{"formula": "intermediate of the gas-phase reaction Hf(CH3O)3Cp + cyclo[NHSiH2NHSiH2] → Hf(NHSiH2NHSiH2OCH3)(CH3O)2Cp", "case": "singlet, with both the old and the new bonds, off the path; second reactant: a molecular model of a silazane ring of two Si; surface modeled: silicon nitride", "xc": "ωB97X-D3(BJ)", "total Hirshfeld charge of the reactant 1 fragment [e]": 0.14}